When Fe_Si in Si2 Ti1 (Fddd, no. 70) is calculated with r2SCAN (remark: not checked against measurements), the solution energy of Fe relative to bulk Fe and bulk Si is 1.49 eV.
We ran DD-PBE0 on r2SCAN geometries on an additional Sr atom in F-doped silica glass (SiOF) with 7% F (net charge 0, mean of per-cell minimum-energy sites) (remark: not checked against measurements; the glass is a bond-switching model) and found that its solution energy (atomic Sr reference) is -1.69 eV.
We ran PBEsol on r2SCAN geometries on an excess Mg atom dissolved in P-doped SiO2 glass with P:Si of 1:8 (defect charge +2, EF at mid-gap, mean over cells (lowest-energy site in each)) (remark: not checked against measurements; the glass is a bond-switching model) and found that its solution energy relative to bulk Mg is -0.49 eV and its solution energy (atomic Mg reference) is -2.20 eV.
When W_Ti in N1 Ti1 (Fm-3m, no. 225) (chemical-potential range limited by precipitation of the pure elements or by vacancies forming spontaneously, without other compounds as competing phases) is calculated with r2SCAN (remark: not checked against measurements), the dissolution energy of W from bulk W (Ti-rich) is 2.90 eV and the dissolution energy of W from bulk W (N-rich) is 0.68 eV.